DFT results

ferroelectric orthorhombic (Pca2_1) Hf0.5Zr0.5O2(111) sandwiched between short-circuited Ir(111) electrodes, 6 cation planes thick, ordered alloy, fcc Ir strained to fit the film, abrupt single-domain model, polarization counted from cubic fluorite, with 1/2 O removed and 1/2 F added for each outermost cation at its top interface, polarized toward the top interface, at the interface that the polarization points away from by r2SCAN+rVV10 (remark: not checked against measurements) => interfacial Zr–Ir contact density (Zr in the film, Ir in the electrode) 13.3 per nm², smallest interatomic separation between film-side Zr and electrode-side Ir 3.03 angstrom, average Zr–Ir contact length (Zr in the film, Ir in the electrode) 3.39 angstrom